Calculated properties

* (110) LuZn$_{2}$ surface (Imma), 3.7-Å-thick slab: PET-OMAD-S (machine-learned potential) surface energy 1.4 J/m2
* (010) VCr$_{5}$ surface (Cmmm), 18.0-Å-thick slab: DFT-r2SCAN density of states within about 0.2 eV of the Fermi level 0.650 states/eV per atom